r2SCAN+rVV10 predicts that the elpasolite Cs2NaBiCl6(100) surface has a surface energy of 0.31 J/m².

HSE06 gives KPbBiTeO6 (space group R-3) a calculated least direct gap of 4.02 eV and a calculated band gap with spin-orbit coupling of 3.89 eV.

r2SCAN predicts that the (110) surface of chromium titanium oxide CrTiO5 (space group Cc) (treated as non-magnetic) has a surface energy of 0.39 J/m².

r2SCAN+rVV10 predicts that the (0001) surface of Al2GeSe4 (space group R-3m) has an ionization potential of 4.64 eV.

r2SCAN gives the MnPd15AsS15(100) surface (space group P1) a surface energy of 0.84 J/m².

r2SCAN+rVV10, against HSE06's band edges predicts that a substitutional Li impurity at the Mg site (Li_Mg) in cesium magnesium telluride Cs2Mg3Te4 (space group Ibam) has a defect's acceptor level, above the valence-band top of 0.82 eV, a defect's deepest level, from the nearer band edge of 0.82 eV, a peak energy of the acceptor's emission of 1.80 eV and a defect's classical barrier to capture of 1.04 eV.

r2SCAN gives MgAl2SbAsSe4 (space group P3m1) a shear modulus of 14 GPa and a Young's modulus of 36 GPa.

r2SCAN+rVV10, for its lowest face gives the silver telluride Ag10Te (space group I4/mmm) a surface energy of 0.16 J/m² and a work function of 4.65 eV.

r2SCAN+rVV10 predicts that the neutral Th vacancy (V_Th) in strontium beryllium thorium fluoride Sr6BeTh6F30 (space group R-3) has a change of the net moment by a vacancy of 0.00 μB.

r2SCAN gives indium β-alumina (InAl11O17) a shear modulus of 84 GPa and a Young's modulus of 217 GPa.

r2SCAN+rVV10 gives the intermetallic ThZr2(11-20) surface (space group P6/mmm) a work function of 3.82 eV.

r2SCAN gives the titanium tungsten molybdenum nitride Ti30WMo6N39 (space group P3) a density of 6.16 g/cm³, an energy above competing phases of 37 meV/atom, a cohesive energy of 6.48 eV/atom and a states at Fermi level of 0.35 per eV per atom.

r2SCAN+rVV10 gives intermetallic Ta7W (space group Im-3m) a bulk modulus of 221 GPa.

r2SCAN gives Hf19C12Te5 (space group P3m1) a volume of 15.9 Å³ per atom.

r2SCAN gives the (110) surface of zirconium niobium gallium germanide ZrNbGaGe3 (space group C2) a surface energy of 1.39 J/m².

r2SCAN gives intermetallic TaCu6Ga4Al2 (space group Immm) a bulk modulus of 142 GPa.